Simulation summary

Within TPSS, monoclinic Si6Ge5C in Cm is found to have a calculated E_LUMO − E_HOMO of 0.143 eV.
trigonal V2CaAs2 in P-3m1 was studied in PET-OMat-S (machine-learned potential), where its volume equals 20 Å³/atom.
Within PBE+rVV10L, the hexagonal BiBaLi (11-20) surface in P-6m2 (12.1 Å thick film) is found to have a work function of 3.0 eV.
The (100) surface of NiCuAl in Imm2 (6.9 Å film) was studied in PBEsol (remark: doubtful: it includes the strain energy of another functional's geometry), where its specific surface energy equals 2.1 J/m².